Simulation summary

According to a learned potential, at 300 K with vibrations, on a structure that the potential relaxed and DFT didn't, Au2Ga4Li (space group R-3m) has a volume at 300 K from a machine-learned potential including vibrational effects of 17.04 A^3/atom. According to a learned potential, at 300 K with vibrations, on a structure that the potential relaxed and DFT didn't, Ge4La2Pd3 (space group Cmcm) has a volume at 300 K from a machine-learned potential including vibrational effects of 19.92 A^3/atom. According to a learned potential, at 300 K with vibrations, on a structure that the potential relaxed and DFT didn't, Li2NiMnO4 (space group P2/m) has a volume at 300 K from a machine-learned potential including vibrational effects of 8.64 A^3/atom. At the a learned potential, at 300 K with vibrations, on a structure that the potential relaxed and DFT didn't level, K2O5PbSr2 (space group P-1) shows a volume at 300 K from a machine-learned potential including vibrational effects of 16.65 A^3/atom. At the a learned potential, at 300 K with vibrations, on a structure that the potential relaxed and DFT didn't level, Er2Ge6Ni (space group Amm2) shows a volume at 300 K from a machine-learned potential including vibrational effects of 18.76 A^3/atom. According to a learned potential, at 300 K with vibrations, on a structure that the potential relaxed and DFT didn't, Hg3Tl4 (space group I-43d) has a volume at 300 K from a machine-learned potential including vibrational effects of 27.76 A^3/atom. At the a learned potential, at 300 K with vibrations, on a structure that the potential relaxed and DFT didn't level, BrLaTe (space group Pnma) shows a volume at 300 K from a machine-learned potential including vibrational effects of 29.90 A^3/atom. According to a learned potential, at 300 K with vibrations, on a structure that the potential relaxed and DFT didn't, KTlPb (space group P4/nmm) has a volume at 300 K from a machine-learned potential including vibrational effects of 35.26 A^3/atom. At the a learned potential, at 300 K with vibrations, on a structure that the potential relaxed and DFT didn't level, Ga3La4 (space group I-43d) shows a volume at 300 K from a machine-learned potential including vibrational effects of 29.29 A^3/atom. At the a learned potential, at 300 K with vibrations, on a structure that the potential relaxed and DFT didn't level, AuLi6Zn (space group Pm-3) shows a volume at 300 K from a machine-learned potential including vibrational effects of 16.58 A^3/atom. At the a learned potential, at 300 K with vibrations, on a structure that the potential relaxed and DFT didn't level, Sm2CuCoO6 (space group R-3) shows a volume at 300 K from a machine-learned potential including vibrational effects of 10.93 A^3/atom. At the a learned potential, at 300 K with vibrations, on a structure that the potential relaxed and DFT didn't level, DyMg5CuAg3 (space group R3m) shows a volume at 300 K from a machine-learned potential including vibrational effects of 19.71 A^3/atom.